Calculated properties

rutile TiO2 with 4 interstitial H and 1 Ti vacancy in 16 formula units, energetically preferred among sampled configurations, mechanically free, P1 structure
functional: DFT (PBEsol)
remark: not checked against measurements; the rutile cell can't hold a distortion that may lower it
lowest Γ-point optical phonon frequency (51-atom cell, no LO-TO splitting): 50 1/cm
highest zone-centre optical phonon frequency in the 51-atom cell without LO-TO splitting: 3412 1/cm

rock-salt MgO with 8 Zn for Mg in 16 formula units, one quasi-random cell, stress-free, space group P1
functional: DFT (PBEsol)
remark: not checked against measurements
lowest Γ-point optical phonon frequency (32-atom cell, no LO-TO splitting): 134 1/cm
highest zone-centre optical phonon frequency in the 32-atom cell without LO-TO splitting: 541 1/cm

(001)-oriented BaTiO$_3$/CaTiO$_3$ perovskite superlattice, 1 and 1 cation planes in turn, stress-free, space group Pmm2
functional: DFT (PBEsol)
remark: not checked against measurements; its symmetry isn't settled
lowest Γ-point optical phonon frequency (40-atom cell, no LO-TO splitting): 9 1/cm
highest zone-centre optical phonon frequency in the 40-atom cell without LO-TO splitting: 823 1/cm

(111)-oriented SrZrO$_3$/BaZrO$_3$ perovskite superlattice, 1 and 1 cation planes in turn, stress-free, space group Pmn21
functional: DFT (PBEsol)
remark: not checked against measurements
lowest Γ-point optical phonon frequency (40-atom cell, no LO-TO splitting): 57 1/cm
highest zone-centre optical phonon frequency in the 40-atom cell without LO-TO splitting: 780 1/cm

Ruddlesden-Popper Sr4Ti3O10 with 1 La for Sr and 1 Sc for Ti in 2 formula units, lowest arrangement found, stress-free, space group P1
functional: DFT (PBEsol)
remark: not checked against measurements; the Ruddlesden-Popper cell can't hold tilts that may lower it
lowest Γ-point optical phonon frequency (34-atom cell, no LO-TO splitting): 52 1/cm
highest zone-centre optical phonon frequency in the 34-atom cell without LO-TO splitting: 794 1/cm

8-formula-unit BaTiO$_3$ perovskite supercell with 4 Bi substituted for Ba and 4 Sc for Ti, SQS (one configuration), zero-stress relaxation, space group Cc
functional: DFT (PBEsol)
remark: not checked against measurements
lowest Γ-point optical phonon frequency (40-atom cell, no LO-TO splitting): 50 1/cm
highest zone-centre optical phonon frequency in the 40-atom cell without LO-TO splitting: 795 1/cm

perovskite SrZrO$_3$ with 2 Y substituting for Zr and 1 O vacancy per 8 formula units, unstressed, most stable arrangement identified, Pm space group
functional: DFT (PBEsol)
remark: not checked against measurements
lowest Γ-point optical phonon frequency (39-atom cell, no LO-TO splitting): 24 1/cm
highest zone-centre optical phonon frequency in the 39-atom cell without LO-TO splitting: 758 1/cm

perovskite SrZrO$_3$ with 1 La and 1 K for Sr per 8 formula units, unstressed, most stable arrangement identified, Pm space group
functional: DFT (PBEsol)
remark: not checked against measurements
lowest Γ-point optical phonon frequency (40-atom cell, no LO-TO splitting): 65 1/cm
highest zone-centre optical phonon frequency in the 40-atom cell without LO-TO splitting: 778 1/cm